When Sr$_3$O$_2$F [Cmcm] is calculated with r²SCAN, the electric field gradient (EFG) V$_{zz}$ at oxygen nuclei is 0.84 ×10²¹ V/m², the electric field gradient asymmetry η at the oxygen nucleus is 0.77, the modulus of the oxygen nuclear quadrupole coupling e²Qq/h is 0.520 MHz, the highest-frequency O NQR line is 0.143 MHz, the electric field gradient (EFG) V$_{zz}$ at fluorine nuclei is 1.12 ×10²¹ V/m² and the electric field gradient asymmetry η at the fluorine nucleus is 0.69. When Co$_3$Fe$_2$Ge [P$\bar{3}$m1] is calculated with r²SCAN, the electric field gradient (EFG) V$_{zz}$ at iron nuclei is 0.27 ×10²¹ V/m², the electric field gradient asymmetry η at the iron nucleus is 0.00, the electric field gradient (EFG) V$_{zz}$ at germanium nuclei is 0.51 ×10²¹ V/m², the electric field gradient asymmetry η at the germanium nucleus is 0.00, the modulus of the germanium nuclear quadrupole coupling e²Qq/h is 2.42 MHz and the highest-frequency Ge NQR line is 0.404 MHz. We ran r²SCAN on Al$_3$K$_2$CsF$_{12}$ [R$\bar{3}$m] and found that its electric field gradient (EFG) V$_{zz}$ at cesium nuclei is -0.41 ×10²¹ V/m², its electric field gradient asymmetry η at the cesium nucleus is 0.00, its modulus of the cesium nuclear quadrupole coupling e²Qq/h is 0.034 MHz, its highest-frequency Cs NQR line is 0.007 MHz, its electric field gradient (EFG) V$_{zz}$ at potassium nuclei is -2.40 ×10²¹ V/m² and its electric field gradient asymmetry η at the potassium nucleus is 0.00. We ran r²SCAN on ZnMn$_4$SiC$_2$ [P$\bar{6}$m2] and found that its electric field gradient (EFG) V$_{zz}$ at zinc nuclei is -6.21 ×10²¹ V/m², its electric field gradient asymmetry η at the zinc nucleus is 0.00, its modulus of the zinc nuclear quadrupole coupling e²Qq/h is 18.3 MHz, its highest-frequency Zn NQR line is 5.49 MHz, its electric field gradient (EFG) V$_{zz}$ at silicon nuclei is -6.62 ×10²¹ V/m² and its electric field gradient asymmetry η at the silicon nucleus is 0.00. When AgCaF$_6$ [P$\bar{1}$] is calculated with r²SCAN, the electric field gradient (EFG) V$_{zz}$ at silver nuclei is -14.5 ×10²¹ V/m², the electric field gradient asymmetry η at the silver nucleus is 0.24, the electric field gradient (EFG) V$_{zz}$ at calcium nuclei is -0.90 ×10²¹ V/m², the electric field gradient asymmetry η at the calcium nucleus is 0.67, the modulus of the calcium nuclear quadrupole coupling e²Qq/h is 0.886 MHz and the highest-frequency Ca NQR line is 0.181 MHz. When Sn$_3$SeS$_2$ [C2/c] is calculated with r²SCAN+rVV10, the electric field gradient (EFG) V$_{zz}$ at selenium nuclei is -2.45 ×10²¹ V/m² and the electric field gradient asymmetry η at the selenium nucleus is 0.24. When Bi$_4$PbS$_7$ [Cm] is calculated with r²SCAN+rVV10, the electric field gradient (EFG) V$_{zz}$ at lead nuclei is 18.4 ×10²¹ V/m² and the electric field gradient asymmetry η at the lead nucleus is 0.70. We ran r²SCAN on GaIn$_3$ [Cmcm] and found that its electric field gradient (EFG) V$_{zz}$ at gallium nuclei is -3.08 ×10²¹ V/m², its electric field gradient asymmetry η at the gallium nucleus is 0.91, its modulus of the gallium nuclear quadrupole coupling e²Qq/h is 12.7 MHz and its highest-frequency Ga NQR line is 7.19 MHz. We ran r²SCAN on Ga$_2$La$_4$P [C2/m] and found that its electric field gradient (EFG) V$_{zz}$ at gallium nuclei is 2.93 ×10²¹ V/m², its electric field gradient asymmetry η at the gallium nucleus is 0.35, its modulus of the gallium nuclear quadrupole coupling e²Qq/h is 12.1 MHz, its highest-frequency Ga NQR line is 6.17 MHz, its electric field gradient (EFG) V$_{zz}$ at phosphorus nuclei is 0.99 ×10²¹ V/m² and its electric field gradient asymmetry η at the phosphorus nucleus is 0.36. We ran r²SCAN on IrNaCs$_3$O$_4$ [C2/c] and found that its electric field gradient (EFG) V$_{zz}$ at sodium nuclei is -3.04 ×10²¹ V/m², its electric field gradient asymmetry η at the sodium nucleus is 0.85, its modulus of the sodium nuclear quadrupole coupling e²Qq/h is 7.65 MHz and its highest-frequency Na NQR line is 4.27 MHz. When Cr$_2$NiAg$_2$S$_6$ [C2/m] is calculated with r²SCAN, the electric field gradient (EFG) V$_{zz}$ at chromium nuclei is 1.99 ×10²¹ V/m², the electric field gradient asymmetry η at the chromium nucleus is 0.19, the modulus of the chromium nuclear quadrupole coupling e²Qq/h is 7.22 MHz and the highest-frequency Cr NQR line is 3.63 MHz. We ran r²SCAN on Ga$_2$IrRhSr [I$\bar{4}$m2] and found that its electric field gradient (EFG) V$_{zz}$ at strontium nuclei is -8.62 ×10²¹ V/m², its electric field gradient asymmetry η at the strontium nucleus is 0.00, its modulus of the strontium nuclear quadrupole coupling e²Qq/h is 63.6 MHz, its highest-frequency Sr NQR line is 10.6 MHz, its electric field gradient (EFG) V$_{zz}$ at rhodium nuclei is 7.32 ×10²¹ V/m² and its electric field gradient asymmetry η at the rhodium nucleus is 0.00. We ran r²SCAN on PaCo5P2 [Immm] and found that its electric field gradient (EFG) V$_{zz}$ at phosphorus nuclei is 3.04 ×10²¹ V/m² and its electric field gradient asymmetry η at the phosphorus nucleus is 0.33. We ran r²SCAN on UY$_6$O$_{12}$ [R$\bar{3}$] and found that its electric field gradient (EFG) V$_{zz}$ at yttrium nuclei is -10.6 ×10²¹ V/m², its electric field gradient asymmetry η at the yttrium nucleus is 0.35, its electric field gradient (EFG) V$_{zz}$ at uranium nuclei is 58.6 ×10²¹ V/m² and its electric field gradient asymmetry η at the uranium nucleus is 0.00. When TaCu$_3$Se$_3$S [R3m] is calculated with r²SCAN, the electric field gradient (EFG) V$_{zz}$ at copper nuclei is -1.50 ×10²¹ V/m², the electric field gradient asymmetry η at the copper nucleus is 0.13, the modulus of the copper nuclear quadrupole coupling e²Qq/h is 8.00 MHz, the highest-frequency Cu NQR line is 4.01 MHz, the electric field gradient (EFG) V$_{zz}$ at tantalum nuclei is -2.51 ×10²¹ V/m² and the electric field gradient asymmetry η at the tantalum nucleus is 0.00. When Ga$_2$Yb [P6$_3$/mmc] is calculated with r²SCAN, the electric field gradient (EFG) V$_{zz}$ at gallium nuclei is 3.72 ×10²¹ V/m², the electric field gradient asymmetry η at the gallium nucleus is 0.00, the modulus of the gallium nuclear quadrupole coupling e²Qq/h is 15.4 MHz and the highest-frequency Ga NQR line is 7.68 MHz. We ran r²SCAN on AlMg$_2$Si$_2$ [P4/mbm] and found that its electric field gradient (EFG) V$_{zz}$ at magnesium nuclei is 0.52 ×10²¹ V/m², its electric field gradient asymmetry η at the magnesium nucleus is 0.24, its modulus of the magnesium nuclear quadrupole coupling e²Qq/h is 2.50 MHz, its highest-frequency Mg NQR line is 0.741 MHz, its electric field gradient (EFG) V$_{zz}$ at aluminum nuclei is 1.21 ×10²¹ V/m² and its electric field gradient asymmetry η at the aluminum nucleus is 0.00. When C$_5$H$_7$AgO$_2$ [P2$_1$/c] is calculated with r²SCAN+rVV10, the electric field gradient (EFG) V$_{zz}$ at silver nuclei is -11.3 ×10²¹ V/m² and the electric field gradient asymmetry η at the silver nucleus is 0.34. When Rh$_6$MnNb [P4/mmm] is calculated with r²SCAN, the electric field gradient (EFG) V$_{zz}$ at niobium nuclei is -1.74 ×10²¹ V/m², the electric field gradient asymmetry η at the niobium nucleus is 0.06, the modulus of the niobium nuclear quadrupole coupling e²Qq/h is 13.5 MHz, the highest-frequency Nb NQR line is 2.25 MHz, the electric field gradient (EFG) V$_{zz}$ at manganese nuclei is -0.32 ×10²¹ V/m² and the electric field gradient asymmetry η at the manganese nucleus is 0.07. We ran r²SCAN on In$_2$ZnSr [Cmcm] and found that its electric field gradient (EFG) V$_{zz}$ at strontium nuclei is 1.85 ×10²¹ V/m², its electric field gradient asymmetry η at the strontium nucleus is 0.60, its modulus of the strontium nuclear quadrupole coupling e²Qq/h is 13.7 MHz, its highest-frequency Sr NQR line is 2.21 MHz, its electric field gradient (EFG) V$_{zz}$ at zinc nuclei is -1.19 ×10²¹ V/m² and its electric field gradient asymmetry η at the zinc nucleus is 0.58. We ran r²SCAN+rVV10 on LiFr$_2$PS$_4$ [Fddd] and found that its electric field gradient (EFG) V$_{zz}$ at phosphorus nuclei is 0.115 ×10²¹ V/m², its electric field gradient asymmetry η at the phosphorus nucleus is 0.61, its electric field gradient (EFG) V$_{zz}$ at sulfur nuclei is 19.0 ×10²¹ V/m², its electric field gradient asymmetry η at the sulfur nucleus is 0.03, its modulus of the sulfur nuclear quadrupole coupling e²Qq/h is 31.9 MHz and its highest-frequency S NQR line is 15.9 MHz. When AgVO$_3$·H$_2$O [Pnma] is calculated with r²SCAN+rVV10, the electric field gradient (EFG) V$_{zz}$ at silver nuclei is -12.0 ×10²¹ V/m², the electric field gradient asymmetry η at the silver nucleus is 0.40, the electric field gradient (EFG) V$_{zz}$ at vanadium nuclei is 3.56 ×10²¹ V/m², the electric field gradient asymmetry η at the vanadium nucleus is 0.41, the modulus of the vanadium nuclear quadrupole coupling e²Qq/h is 4.47 MHz and the highest-frequency V NQR line is 0.942 MHz. We ran r²SCAN on SnInY$_4$N [Cmcm] and found that its electric field gradient (EFG) V$_{zz}$ at indium nuclei is -3.25 ×10²¹ V/m², its electric field gradient asymmetry η at the indium nucleus is 0.00, its modulus of the indium nuclear quadrupole coupling e²Qq/h is 60.6 MHz, its highest-frequency In NQR line is 10.1 MHz, its electric field gradient (EFG) V$_{zz}$ at tin nuclei is -5.42 ×10²¹ V/m² and its electric field gradient asymmetry η at the tin nucleus is 0.00. When KCs$_2$BP$_2$ [C2/m] is calculated with r²SCAN+rVV10, the electric field gradient (EFG) V$_{zz}$ at potassium nuclei is -1.20 ×10²¹ V/m², the electric field gradient asymmetry η at the potassium nucleus is 0.88, the modulus of the potassium nuclear quadrupole coupling e²Qq/h is 1.75 MHz and the highest-frequency K NQR line is 0.982 MHz. We ran r²SCAN+U+rVV10 on MnRb$_2$Br$_4$ [I4/mmm] and found that its electric field gradient (EFG) V$_{zz}$ at rubidium nuclei is -1.03 ×10²¹ V/m², its electric field gradient asymmetry η at the rubidium nucleus is 0.00, its modulus of the rubidium nuclear quadrupole coupling e²Qq/h is 3.32 MHz, its highest-frequency Rb NQR line is 1.66 MHz, its electric field gradient (EFG) V$_{zz}$ at manganese nuclei is -1.28 ×10²¹ V/m² and its electric field gradient asymmetry η at the manganese nucleus is 0.00. When TlCs$_2$F$_6$ [Fm$\bar{3}$m] is calculated with r²SCAN, the electric field gradient (EFG) V$_{zz}$ at cesium nuclei is 0.00 ×10²¹ V/m², the electric field gradient (EFG) V$_{zz}$ at thallium nuclei is 0.00 ×10²¹ V/m², the electric field gradient (EFG) V$_{zz}$ at fluorine nuclei is 17.5 ×10²¹ V/m² and the electric field gradient asymmetry η at the fluorine nucleus is 0.00. We ran r²SCAN on InCoHf$_3$ [P2$_1$/m] and found that its electric field gradient (EFG) V$_{zz}$ at cobalt nuclei is -2.73 ×10²¹ V/m², its electric field gradient asymmetry η at the cobalt nucleus is 0.20, its modulus of the cobalt nuclear quadrupole coupling e²Qq/h is 27.8 MHz, its highest-frequency Co NQR line is 5.93 MHz, its electric field gradient (EFG) V$_{zz}$ at indium nuclei is 11.3 ×10²¹ V/m² and its electric field gradient asymmetry η at the indium nucleus is 0.89. We ran r²SCAN+rVV10 on cesium selenocyanate (CsSeCN) [Pnma] and found that its electric field gradient (EFG) V$_{zz}$ at nitrogen nuclei is -5.51 ×10²¹ V/m², its electric field gradient asymmetry η at the nitrogen nucleus is 0.05, its modulus of the nitrogen nuclear quadrupole coupling e²Qq/h is 2.72 MHz, its highest-frequency N NQR line is 2.08 MHz, its electric field gradient (EFG) V$_{zz}$ at selenium nuclei is 56.3 ×10²¹ V/m² and its electric field gradient asymmetry η at the selenium nucleus is 0.05. When KSbP2Se6 [P21] is calculated with r²SCAN+rVV10, the electric field gradient (EFG) V$_{zz}$ at potassium nuclei is 0.35 ×10²¹ V/m², the electric field gradient asymmetry η at the potassium nucleus is 0.54, the modulus of the potassium nuclear quadrupole coupling e²Qq/h is 0.507 MHz, the highest-frequency K NQR line is 0.266 MHz, the electric field gradient (EFG) V$_{zz}$ at antimony nuclei is -12.7 ×10²¹ V/m² and the electric field gradient asymmetry η at the antimony nucleus is 0.21. When AuLaBaSeS$_2$ [Cmcm] is calculated with r²SCAN+rVV10, the electric field gradient (EFG) V$_{zz}$ at barium nuclei is 3.03 ×10²¹ V/m², the electric field gradient asymmetry η at the barium nucleus is 0.94, the modulus of the barium nuclear quadrupole coupling e²Qq/h is 17.3 MHz, the highest-frequency Ba NQR line is 9.86 MHz, the electric field gradient (EFG) V$_{zz}$ at lanthanum nuclei is 3.92 ×10²¹ V/m² and the electric field gradient asymmetry η at the lanthanum nucleus is 0.59. When BiRbGeSe$_3$ [P2$_1$/m] is calculated with r²SCAN+rVV10, the electric field gradient (EFG) V$_{zz}$ at rubidium nuclei is -3.05 ×10²¹ V/m², the electric field gradient asymmetry η at the rubidium nucleus is 0.78, the modulus of the rubidium nuclear quadrupole coupling e²Qq/h is 9.84 MHz, the highest-frequency Rb NQR line is 5.40 MHz, the electric field gradient (EFG) V$_{zz}$ at bismuth nuclei is 3.50 ×10²¹ V/m² and the electric field gradient asymmetry η at the bismuth nucleus is 0.86. We ran r²SCAN on AlTa$_2$ZrC$_2$ [P6$_3$/mmc] and found that its electric field gradient (EFG) V$_{zz}$ at zirconium nuclei is 0.32 ×10²¹ V/m², its electric field gradient asymmetry η at the zirconium nucleus is 0.00, its modulus of the zirconium nuclear quadrupole coupling e²Qq/h is 1.35 MHz, its highest-frequency Zr NQR line is 0.405 MHz, its electric field gradient (EFG) V$_{zz}$ at tantalum nuclei is 9.96 ×10²¹ V/m² and its electric field gradient asymmetry η at the tantalum nucleus is 0.00.